Relaxed structures from a DFT study of an adlayer of MeCp on Si-terminated HfSi(210) (axes b < c < a)

They can include metastable forms and reference structures, such as a clean host or a free molecule. Learned potentials proposed many of the starting structures, and made any amorphous part.

A slab (C48H56Hf48Si48), relaxed in rev-vdW-DF2 with the first 40 atoms held:
200
Lattice="14.6273 0 0 -0.3528 14.6231 0 0 0 25" pbc="T T F"
Si 0.354 1.42 6
Si 6.852 2.216 6
Si 11.236 5.076 6
Si 3.107 5.872 6
Si 7.491 8.732 6
Si 13.99 9.527 6
Si 3.746 12.387 6
Si 10.244 13.183 6
Hf 12.425 0.544 6.156
Hf 2.293 3.295 6.156
Hf 8.68 4.2 6.156
Hf 13.176 6.951 6.156
Hf 4.935 7.856 6.156
Hf 9.431 10.607 6.156
Hf 1.19 11.512 6.156
Hf 5.686 14.262 6.156
Hf 9.094 0.878 6.669
Hf 13.59 3.629 6.669
Hf 5.349 4.534 6.669
Hf 9.845 7.285 6.669
Hf 1.604 8.19 6.669
Hf 6.1 10.94 6.669
Hf 12.486 11.846 6.669
Hf 2.355 14.596 6.669
Si 4.535 1.957 6.825
Si 11.034 2.753 6.825
Si 0.79 5.613 6.825
Si 7.289 6.409 6.825
Si 11.673 9.269 6.825
Si 3.543 10.065 6.825
Si 7.928 12.925 6.825
Si -0.201 13.721 6.825
Si 4.901 0.217 8.543
Si 9.285 3.077 8.543
Si 1.156 3.873 8.543
Si 5.54 6.732 8.543
Si 12.038 7.528 8.543
Si 1.795 10.388 8.543
Si 8.293 11.184 8.543
Si 12.677 14.044 8.543
Hf 0.328 1.323 8.745
Hf 3.013 5.833 8.747
Hf 7.473 8.622 8.73
Hf 13.891 9.495 8.747
Hf 3.727 12.289 8.742
Hf 6.76 2.184 8.756
Hf 11.201 4.987 8.766
Hf 10.151 13.158 8.76
Hf 11.693 1.629 9.153
Hf 3.392 2.574 9.172
Hf 7.938 5.299 9.209
Hf 14.281 6.224 9.218
Hf 4.192 8.941 9.182
Hf 10.537 9.914 9.183
Hf 0.459 12.598 9.153
Hf 6.784 13.549 9.19
Si 1.642 8.054 9.45
Si 5.994 10.939 9.38
Si 2.234 14.615 9.447
Si 9.129 0.768 9.477
Si 13.46 3.652 9.458
Si 5.383 4.404 9.453
Si 9.73 7.33 9.481
Si 12.513 11.73 9.468
Hf 1.836 10.307 11.144
Hf 4.846 0.251 11.162
Hf 9.336 3.053 11.192
Hf 1.077 3.898 11.171
Si 3.689 4.666 11.222
Hf 5.528 6.643 11.199
Hf 11.974 7.601 11.209
Si -0.027 8.358 11.238
Si 6.319 9.26 11.238
Hf 8.191 11.246 11.158
Hf 12.735 13.963 11.184
Si 7.455 1.097 11.294
Si 13.814 1.972 11.26
Si 10.051 5.712 11.322
Si 10.809 12.066 11.341
Si 2.577 12.934 11.273
Si 11.505 1.494 11.801
Hf 4.819 11.564 11.819
Si 0.284 12.429 11.801
Si 3.341 2.375 11.879
Si 7.767 5.295 11.94
Si 4.019 8.941 11.886
Si 10.402 9.751 11.863
Si 6.735 13.43 11.927
Si 14.245 6.076 11.966
Hf 1.366 0.513 12.148
Hf 12.238 4.233 12.16
Hf 2.293 6.815 12.221
Hf 13.1 10.49 12.206
Hf 5.994 3.223 12.283
Hf 8.418 7.995 12.419
Hf 9.37 14.174 12.392
H 3.735 12.555 13.604
H 9.649 3.437 13.737
H 4.91 5.88 13.655
H 12.23 7.918 13.72
H 13.192 13.992 13.732
H 2.877 4.138 13.764
H 0.276 8.428 13.751
H 5.731 0.613 13.898
H 8.173 1.738 13.88
H 13.968 2.034 13.893
C 10.665 3.786 13.942
C 3.878 6.147 13.9
C 12.717 8.878 13.934
C 14.138 14.5 13.948
C 2.817 5.193 14.007
H 5.793 7.574 14.002
C 14.115 9.126 14.005
H 6.565 10.137 13.984
H 10.839 12.029 13.987
C 0.066 1.27 14.113
C 5.953 1.65 14.141
H 10.379 5.996 14.14
C 4.32 11.771 14.139
H 8.119 11.945 14.144
C 7.251 2.235 14.151
C 11.79 2.962 14.24
C 11.031 5.135 14.245
C 6.788 7.923 14.23
C 7.195 9.283 14.216
H 11.802 1.88 14.251
C 8.768 12.793 14.343
C 10.183 12.835 14.286
C 0.731 13.855 14.319
H 0.902 12.787 14.404
C 3.422 7.354 14.498
C 12.065 10.024 14.481
H 2.72 10.227 14.453
C 14.311 10.412 14.543
C 1.393 1.48 14.558
C 5.049 2.627 14.644
C 1.727 5.83 14.634
C 2.02 0.213 14.728
C 7.132 3.547 14.661
C 12.834 3.808 14.687
H 13.834 6.691 14.735
C 7.869 7.147 14.734
H 3.999 8.26 14.662
C 8.522 9.334 14.7
H 11.002 10.108 14.665
C 10.598 14.124 14.711
H 1.824 2.449 14.805
H 3.992 2.473 14.83
C 12.352 5.136 14.754
C 3.611 10.722 14.836
H 0.652 10.854 14.765
H 6.082 12.978 14.823
C 8.322 14.066 14.787
H 3.817 14.489 14.788
H 7.967 4.214 14.855
H 0.791 5.342 14.878
H 9.082 10.245 14.888
C 13.05 10.954 14.91
H 11.623 14.445 14.867
C 5.785 3.777 15.036
H 7.848 6.087 14.952
C 2.111 7.153 14.994
C 5.404 12.157 15.014
H 7.301 14.352 15.012
C 9.807 0.245 15.092
H 13.8 3.501 15.077
C 8.931 8.027 15.075
C 13.129 6.213 15.427
C 2.943 14.526 15.446
H 9.189 2.252 15.748
H 13.406 12.948 15.737
H 12.489 6.994 15.845
H 5.736 5.805 15.857
H 10.95 8.252 15.854
H 1.744 9.068 15.946
C 12.859 12.021 15.946
H 2.879 13.538 15.926
C 5.343 4.797 16.042
C 1.471 8.012 16.043
C 4.3 10.429 16.003
C 9.801 1.398 16.055
H 4.25 4.86 16.116
C 10.012 7.727 16.066
H 0.379 7.935 16.07
C 5.423 11.319 16.117
H 11.802 12.259 16.103
H 3.499 0.653 16.223
H 10.209 6.652 16.157
H 10.815 1.758 16.262
H 13.711 5.777 16.253
H 4.061 9.637 16.716
H 13.253 11.631 16.9
H 9.377 1.035 17.007
H 5.726 4.477 17.027
H 1.847 7.673 17.025
H 9.668 8.078 17.055
H 7.14 12.144 17.126
H 7.054 10.369 17.169
C 6.448 11.292 17.208
H 5.982 11.327 18.206

A slab (C48H56Hf48Si48), relaxed in rev-vdW-DF2 with the first 40 atoms held:
200
Lattice="14.6273 0 0 -0.3528 14.6231 0 0 0 25" pbc="T T F"
Si 0.354 1.42 6
Si 6.852 2.216 6
Si 11.236 5.076 6
Si 3.107 5.872 6
Si 7.491 8.732 6
Si 13.99 9.527 6
Si 3.746 12.387 6
Si 10.244 13.183 6
Hf 12.425 0.544 6.156
Hf 2.293 3.295 6.156
Hf 8.68 4.2 6.156
Hf 13.176 6.951 6.156
Hf 4.935 7.856 6.156
Hf 9.431 10.607 6.156
Hf 1.19 11.512 6.156
Hf 5.686 14.262 6.156
Hf 9.094 0.878 6.669
Hf 13.59 3.629 6.669
Hf 5.349 4.534 6.669
Hf 9.845 7.285 6.669
Hf 1.604 8.19 6.669
Hf 6.1 10.94 6.669
Hf 12.486 11.846 6.669
Hf 2.355 14.596 6.669
Si 4.535 1.957 6.825
Si 11.034 2.753 6.825
Si 0.79 5.613 6.825
Si 7.289 6.409 6.825
Si 11.673 9.269 6.825
Si 3.543 10.065 6.825
Si 7.928 12.925 6.825
Si -0.201 13.721 6.825
Si 4.901 0.217 8.543
Si 9.285 3.077 8.543
Si 1.156 3.873 8.543
Si 5.54 6.732 8.543
Si 12.038 7.528 8.543
Si 1.795 10.388 8.543
Si 8.293 11.184 8.543
Si 12.677 14.044 8.543
Hf 0.338 1.316 8.733
Hf 11.225 4.969 8.741
Hf 2.999 5.856 8.731
Hf 7.483 8.627 8.74
Hf 3.722 12.284 8.749
Hf 6.754 2.185 8.751
Hf 13.893 9.503 8.766
Hf 10.147 13.149 8.779
Hf 4.216 8.952 9.141
Hf 11.68 1.632 9.183
Hf 3.394 2.57 9.196
Hf 7.938 5.283 9.21
Hf 14.287 6.233 9.21
Hf 10.527 9.899 9.199
Hf 0.443 12.592 9.189
Hf 6.787 13.546 9.193
Si 13.482 3.642 9.403
Si 5.351 4.421 9.37
Si 9.749 7.29 9.403
Si 5.991 10.957 9.446
Si 2.586 -0.001 9.456
Si 9.117 0.759 9.46
Si 1.646 8.084 9.473
Si 12.508 11.737 9.493
Hf 5.614 6.612 11.142
Hf 4.837 0.247 11.17
Si 13.83 1.989 11.206
Hf 9.325 3.008 11.172
Hf 1.087 3.926 11.182
Si 3.685 4.703 11.208
Hf 11.996 7.596 11.184
Hf 1.879 10.335 11.191
Hf 8.234 11.205 11.188
Hf 12.748 13.999 11.195
Si 7.422 1.067 11.301
Si 10.108 5.628 11.263
Si -0.003 8.405 11.322
Si 6.338 9.25 11.259
Si 2.573 12.986 11.26
Si 10.836 12.095 11.398
Hf 6.013 3.302 11.813
Si 4.034 8.722 11.759
Si 11.535 1.64 11.887
Si 3.4 2.404 11.932
Hf 12.35 4.295 11.929
Hf 8.603 7.931 11.866
Si 10.532 9.782 11.925
Si 0.307 12.541 11.893
Si 6.678 13.358 11.88
Si 7.847 5.269 11.986
Si 14.256 6.136 11.957
Hf 4.733 11.467 12.095
Hf 1.365 0.618 12.23
Hf 9.351 14.279 12.216
Hf 2.318 6.761 12.321
Hf 13.177 10.527 12.337
H 2.049 10.524 13.531
H 13.323 0.204 13.705
H 6.973 2.498 13.712
H 7.594 10.451 13.745
C 3.069 10.9 13.723
H 14.332 2.727 13.821
H 6.963 7.855 13.787
H 1.387 4.261 13.912
H 4.091 4.558 13.877
H 10.339 4.697 13.866
C 14.342 0.483 13.979
H 9.245 2.9 13.99
H 12.541 7.924 13.954
H 0.489 8.693 13.989
H 2.743 13.104 13.969
C 0.231 1.815 14.071
C 1.948 5.172 14.116
C 3.359 5.321 14.117
C 7.926 8.263 14.133
H 4.22 9.007 14.13
C 4.191 10.088 14.094
C 3.395 12.247 14.088
C 6.157 3.115 14.163
C 12.903 8.932 14.153
C 14.266 9.324 14.214
H 12.276 2.857 14.255
C 11.335 4.885 14.263
C 8.102 9.686 14.333
H 7.995 12.33 14.276
H 10.665 12.419 14.339
C 8.596 13.23 14.319
H 7.433 0.267 14.393
C 12.393 3.931 14.406
C 10.008 13.279 14.383
C 8.113 14.567 14.382
C 10.739 0.02 14.529
C 9.565 0.82 14.547
H 4.606 1.525 14.517
C 0.352 14.235 14.516
C 1.525 1.739 14.636
C 1.38 6.387 14.601
C 3.655 6.621 14.58
C 12.12 10.037 14.593
C 5.186 10.933 14.627
H 11.739 0.4 14.713
H 11.041 10.022 14.74
C 14.315 10.66 14.675
C 4.684 12.256 14.674
H 0.239 13.17 14.669
H 7.329 4.943 14.8
H 0.326 6.538 14.803
H 4.663 6.998 14.757
C 9.453 2.269 14.877
C 5.099 2.423 14.881
H 2.178 2.574 14.88
C 2.44 7.273 14.945
H 0.594 11.219 14.897
C 1.79 0.391 14.986
C 6.521 4.243 15.008
C 12.994 11.097 14.961
H 5.222 14.335 14.976
C 11.654 5.998 15.07
H 6.125 10.599 15.059
H 11.029 6.883 15.167
C 8.643 7.628 15.215
H 10.372 2.652 15.335
C 13.328 4.495 15.337
H 12.602 13.234 15.287
H 8.677 6.555 15.404
C 5.334 13.35 15.445
H 1.897 9.341 15.503
C 8.903 9.882 15.454
H 8.616 2.444 15.57
H 6.397 13.144 15.601
H 14.236 4.009 15.695
C 12.859 5.744 15.765
C 12.653 12.28 15.821
C 2.338 8.425 15.908
H 9.219 10.845 15.857
H 3.719 0.471 15.989
C 4.791 3.147 16.016
C 9.238 8.607 16.007
C 5.674 4.283 16.1
H 2.541 13.51 16.091
C 2.395 14.596 16.055
H 3.329 8.682 16.304
H 11.688 12.127 16.323
H 4.871 13.412 16.443
H 13.671 7.642 16.458
H 13.421 12.394 16.602
H 3.991 2.93 16.726
C 13.479 6.617 16.817
H 1.706 8.116 16.756
H 2.305 0.271 17.022
H 6.424 6.084 17.018
H 11.125 8.708 17.064
C 5.64 5.327 17.172
H 4.667 5.849 17.197
H 14.433 6.195 17.169
C 10.079 8.392 17.227
H 10.095 7.332 17.52
H 12.815 6.709 17.692
H 9.699 8.975 18.081
H 5.786 4.884 18.17

A slab (C48H56Hf48Si48), relaxed in rev-vdW-DF2 with the first 40 atoms held:
200
Lattice="14.6273 0 0 -0.3528 14.6231 0 0 0 25" pbc="T T F"
Si 0.354 1.42 6
Si 6.852 2.216 6
Si 11.236 5.076 6
Si 3.107 5.872 6
Si 7.491 8.732 6
Si 13.99 9.527 6
Si 3.746 12.387 6
Si 10.244 13.183 6
Hf 12.425 0.544 6.156
Hf 2.293 3.295 6.156
Hf 8.68 4.2 6.156
Hf 13.176 6.951 6.156
Hf 4.935 7.856 6.156
Hf 9.431 10.607 6.156
Hf 1.19 11.512 6.156
Hf 5.686 14.262 6.156
Hf 9.094 0.878 6.669
Hf 13.59 3.629 6.669
Hf 5.349 4.534 6.669
Hf 9.845 7.285 6.669
Hf 1.604 8.19 6.669
Hf 6.1 10.94 6.669
Hf 12.486 11.846 6.669
Hf 2.355 14.596 6.669
Si 4.535 1.957 6.825
Si 11.034 2.753 6.825
Si 0.79 5.613 6.825
Si 7.289 6.409 6.825
Si 11.673 9.269 6.825
Si 3.543 10.065 6.825
Si 7.928 12.925 6.825
Si -0.201 13.721 6.825
Si 4.901 0.217 8.543
Si 9.285 3.077 8.543
Si 1.156 3.873 8.543
Si 5.54 6.732 8.543
Si 12.038 7.528 8.543
Si 1.795 10.388 8.543
Si 8.293 11.184 8.543
Si 12.677 14.044 8.543
Hf 0.343 1.314 8.739
Hf 11.227 4.97 8.744
Hf 2.997 5.856 8.724
Hf 7.494 8.616 8.73
Hf 6.754 2.186 8.752
Hf 13.887 9.504 8.759
Hf 3.728 12.28 8.761
Hf 10.144 13.151 8.777
Hf 11.681 1.632 9.193
Hf 3.391 2.569 9.182
Hf 7.938 5.288 9.212
Hf 14.284 6.228 9.204
Hf 4.188 8.938 9.197
Hf 10.529 9.899 9.2
Hf 0.45 12.596 9.195
Hf 6.78 13.541 9.189
Si 13.486 3.635 9.412
Si 5.354 4.426 9.373
Si 9.753 7.292 9.416
Si 6.005 10.923 9.381
Si 9.116 0.764 9.461
Si 1.637 8.078 9.465
Si 12.504 11.741 9.487
Si 2.249 14.611 9.461
Hf 4.853 0.248 11.163
Si 13.833 1.982 11.239
Hf 9.337 3.02 11.168
Hf 1.092 3.925 11.183
Si 3.687 4.703 11.192
Hf 5.59 6.631 11.158
Hf 11.998 7.595 11.187
Si 6.326 9.238 11.221
Hf 1.862 10.335 11.172
Hf 8.217 11.21 11.187
Hf 12.735 13.998 11.188
Si 7.435 1.095 11.303
Si 10.118 5.636 11.274
Si -0.008 8.398 11.29
Si 10.819 12.101 11.402
Si 2.618 12.947 11.356
Hf 6.024 3.316 11.831
Hf 4.874 11.525 11.848
Si 11.539 1.632 11.906
Si 3.433 2.419 11.904
Hf 12.363 4.291 11.935
Si 14.265 6.135 11.945
Hf 8.587 7.948 11.892
Si 4.03 8.891 11.919
Si 10.519 9.782 11.914
Si 0.313 12.534 11.878
Si 6.718 13.415 11.906
Si 7.851 5.281 11.968
Hf 1.404 0.626 12.149
Hf 2.344 6.795 12.253
Hf 13.17 10.537 12.262
Hf 9.347 14.282 12.263
H 7.141 2.647 13.704
H 10.48 4.439 13.829
H 6.769 7.784 13.848
H 3.79 11.793 13.792
H 13.474 0.448 13.945
H 1.577 4.205 13.885
H 4.239 4.709 13.886
H 12.411 7.984 13.928
H 0.401 8.596 13.903
H 7.179 10.408 13.869
H 0.097 2.817 14.026
C 14.541 0.595 14.09
C 0.58 1.853 14.137
H 9.223 2.876 14.114
C 2.052 5.17 14.057
C 3.448 5.424 14.083
C 7.734 8.241 14.089
C 12.838 8.973 14.094
C 14.222 9.28 14.125
C 6.282 3.189 14.166
C 11.468 4.692 14.214
C 4.776 11.418 14.19
H 12.498 2.698 14.304
C 7.873 9.667 14.271
H 7.949 12.308 14.327
H 3.803 14.145 14.316
C 1.944 1.615 14.448
H 10.642 12.389 14.351
C 8.57 13.196 14.355
C 9.983 13.246 14.406
C 0.529 14.217 14.378
H 7.399 0.219 14.498
C 12.529 3.772 14.483
C 1.389 6.346 14.519
C 3.64 6.752 14.525
H 4.225 9.262 14.505
C 12.135 10.138 14.515
H 0.344 13.158 14.498
C 8.086 14.53 14.453
C 2.133 0.217 14.606
C 9.541 0.784 14.615
H 2.707 2.369 14.633
C 14.369 10.618 14.557
C 10.363 14.609 14.569
H 11.717 0.364 14.746
H 4.986 1.418 14.65
H 7.254 5.16 14.713
H 0.324 6.422 14.711
H 4.61 7.21 14.712
H 11.061 10.193 14.679
H 0.691 11.117 14.736
C 2.371 7.321 14.848
C 13.082 11.148 14.844
C 5.329 2.408 14.932
C 4.722 10.141 14.895
H 5.682 13.357 14.93
C 9.449 2.227 14.981
C 6.542 4.377 14.966
C 11.723 5.867 14.97
H 11.077 6.74 14.971
C 8.66 7.624 15
C 5.515 12.296 15.092
H 12.656 13.284 15.052
C 3.006 14.137 15.073
H 8.757 6.554 15.182
H 2.208 9.486 15.172
C 8.846 9.882 15.255
H 2.794 13.084 15.304
H 10.387 2.59 15.418
C 13.4 4.409 15.411
H 9.149 10.853 15.647
H 8.634 2.392 15.702
C 12.889 5.68 15.738
C 2.135 8.53 15.707
C 9.321 8.632 15.724
C 12.806 12.382 15.652
H 14.3 3.97 15.845
C 4.962 3.135 16.049
H 3.412 14.604 15.984
C 5.715 4.364 16.075
C 5.452 10.23 16.053
H 1.146 8.473 16.178
C 5.947 11.581 16.187
H 11.905 12.241 16.265
H 13.647 12.581 16.332
H 13.545 7.648 16.39
H 2.895 8.568 16.501
H 11.307 8.725 16.604
H 5.673 9.412 16.742
H 4.22 2.842 16.794
C 13.459 6.615 16.764
H 6.311 6.25 16.927
C 10.274 8.439 16.863
C 5.591 5.437 17.109
H 4.579 5.878 17.116
H 14.457 6.286 17.089
H 10.293 7.392 17.197
H 7.045 13.146 17.183
C 6.778 12.088 17.321
H 7.713 11.511 17.425
H 12.82 6.656 17.66
H 9.978 9.062 17.722
H 5.772 5.043 18.123
H 6.243 11.995 18.281

A slab (C54H63Hf48Si48), relaxed in rev-vdW-DF2 with the first 40 atoms held:
213
Lattice="14.6273 0 0 -0.3528 14.6231 0 0 0 25" pbc="T T F"
Si 0.354 1.42 6
Si 6.852 2.216 6
Si 11.236 5.076 6
Si 3.107 5.872 6
Si 7.491 8.732 6
Si 13.99 9.527 6
Si 3.746 12.387 6
Si 10.244 13.183 6
Hf 12.425 0.544 6.156
Hf 2.293 3.295 6.156
Hf 8.68 4.2 6.156
Hf 13.176 6.951 6.156
Hf 4.935 7.856 6.156
Hf 9.431 10.607 6.156
Hf 1.19 11.512 6.156
Hf 5.686 14.262 6.156
Hf 9.094 0.878 6.669
Hf 13.59 3.629 6.669
Hf 5.349 4.534 6.669
Hf 9.845 7.285 6.669
Hf 1.604 8.19 6.669
Hf 6.1 10.94 6.669
Hf 12.486 11.846 6.669
Hf 2.355 14.596 6.669
Si 4.535 1.957 6.825
Si 11.034 2.753 6.825
Si 0.79 5.613 6.825
Si 7.289 6.409 6.825
Si 11.673 9.269 6.825
Si 3.543 10.065 6.825
Si 7.928 12.925 6.825
Si -0.201 13.721 6.825
Si 4.901 0.217 8.543
Si 9.285 3.077 8.543
Si 1.156 3.873 8.543
Si 5.54 6.732 8.543
Si 12.038 7.528 8.543
Si 1.795 10.388 8.543
Si 8.293 11.184 8.543
Si 12.677 14.044 8.543
Hf 0.359 1.3 8.746
Hf 6.733 2.209 8.731
Hf 11.228 4.962 8.749
Hf 7.468 8.634 8.749
Hf 13.875 9.518 8.741
Hf 3.74 12.275 8.746
Hf 2.997 5.849 8.771
Hf 10.145 13.164 8.752
Hf 7.936 5.262 9.136
Hf 11.682 1.633 9.207
Hf 14.27 6.237 9.18
Hf 4.188 8.939 9.21
Hf 10.527 9.893 9.176
Hf 0.453 12.593 9.204
Hf 6.781 13.542 9.164
Hf 3.388 2.565 9.305
Si 9.108 0.78 9.376
Si 13.504 3.631 9.401
Si 9.737 7.284 9.397
Si 1.597 8.095 9.406
Si 6.002 10.953 9.442
Si 2.268 14.584 9.43
Si 5.366 4.421 9.481
Si 12.505 11.747 9.459
Hf 4.822 0.266 11.215
Si 7.43 1.034 11.152
Si 13.841 1.982 11.247
Hf 9.32 2.982 11.182
Hf 1.077 3.942 11.222
Hf 5.543 6.733 11.162
Hf 11.953 7.59 11.155
Hf 1.854 10.311 11.172
Hf 8.253 11.218 11.155
Hf 12.73 13.995 11.2
Si 3.705 4.789 11.332
Si 10.092 5.625 11.276
Si -0.091 8.44 11.286
Si 6.375 9.303 11.317
Si 10.827 12.074 11.301
Si 2.623 12.898 11.302
Si 7.759 5.398 11.737
Hf 1.403 0.531 11.879
Hf 12.349 4.305 11.883
Si 14.25 6.152 11.874
Hf 2.275 7.03 11.904
Hf 8.595 7.932 11.9
Si 10.468 9.771 11.874
Si 0.32 12.526 11.921
Si 6.886 13.414 11.85
Hf 9.441 14.304 11.879
Si 11.571 1.668 11.959
Si 4.109 8.936 11.965
Hf 6.257 3.267 12.101
Hf 4.903 11.629 12.128
Si 3.471 2.46 12.231
Hf 13.076 10.553 12.198
H 1.234 4.697 13.235
H 9.211 2.473 13.479
H 11.246 5.32 13.504
C 8.162 2.804 13.629
H 4.997 0.36 13.794
C 1.461 3.764 13.809
H 7.655 6.727 13.776
H 10.621 13.539 13.867
H 7.17 0.829 13.958
H 13.653 1.547 13.988
C 7.105 1.911 13.992
C 2.861 3.305 14.039
H 3.587 4.132 14.02
H 0.915 6.83 14.037
H 2.954 14.437 13.957
H 1.675 1.125 14.077
C 7.773 4.113 14.063
H 1.694 9.437 14.125
H 9.888 11.581 14.051
C 0.924 0.304 14.169
C 12.058 4.896 14.16
H 8.453 4.956 14.178
C 8.224 7.556 14.228
H 13.389 6.724 14.347
C 1.935 7.181 14.279
H 11.783 8.363 14.328
H -0.167 8.607 14.347
C 12.347 9.295 14.314
C 13.753 9.426 14.335
C 6.022 11.222 14.334
C 3.753 11.662 14.315
C 5.83 12.62 14.282
C 4.446 12.906 14.269
C 9.802 14.183 14.251
C 4.737 10.623 14.363
C 11.769 10.592 14.434
H 6.972 10.697 14.391
C 14.066 10.805 14.446
H 2.676 11.527 14.372
H 6.609 13.371 14.379
C 3.962 14.307 14.351
C 14.176 0.722 14.463
C 6.062 2.686 14.547
H 5.261 5.869 14.509
H 4.522 9.57 14.5
C 12.839 11.529 14.456
H 11.36 1.427 14.616
C 6.464 4.053 14.602
H 0.422 11.242 14.579
H 12.739 12.603 14.582
H 10.246 6.602 14.688
C 2.112 8.584 14.655
C 12.93 5.864 14.828
H 9.744 9.96 14.758
C 10.344 10.877 14.759
C 10.512 0.809 14.899
C 0.689 3.44 14.898
H 6.391 8.668 14.879
H 5.141 2.293 14.951
H 14.265 3.682 15.035
C 9.44 7.276 14.978
H 8.335 12.626 14.966
H 10.829 3.264 15.11
C 7.427 8.411 15.079
C 8.745 13.625 15.07
C 11.599 4.019 15.222
C 5.735 5.188 15.238
C 0.879 13.937 15.196
C 2.597 6.437 15.337
H 1.829 13.431 15.338
H 4.323 0.045 15.395
C 2.785 2.656 15.361
H 2.557 5.359 15.462
C 13.355 14.607 15.533
H 6.429 5.798 15.836
C 2.857 8.644 15.818
H 10.278 11.334 15.761
C 9.641 1.034 15.947
H 3.604 2.195 15.909
C 1.515 2.773 15.877
H 4.937 4.819 15.894
H 12.711 0.06 15.969
C -0.223 13.744 16.004
C 13.092 5.506 16.149
C 8.399 14.534 16.059
C 9.409 8.001 16.163
C 8.151 8.694 16.224
C 3.159 7.314 16.251
H 3.157 9.552 16.342
C 12.254 4.353 16.39
H 9.628 1.911 16.598
H 14.333 7.149 16.788
H 6.826 0.477 16.865
H 11.256 7.302 17.012
C 13.993 6.165 17.145
H 7.825 9.326 17.051
H 13.49 12.09 17.055
H 6.875 13.374 17.055
C 7.298 14.39 17.063
H 0.192 1.678 17.151
C 1.059 2.349 17.232
C 10.496 8.076 17.188
H 11.005 9.057 17.169
C 14.304 12.824 17.177
H 12.153 3.841 17.349
H 0.273 5.565 17.336
H 0.611 12.266 17.332
H 4.967 7.226 17.439
C 3.896 6.97 17.507
H 3.822 5.897 17.737
H 1.857 1.832 17.782
H 0.739 3.224 17.821
H 13.488 6.304 18.114
H 14.088 13.388 18.1
H 7.653 14.601 18.084
H 10.096 7.946 18.206
H 3.49 7.525 18.367
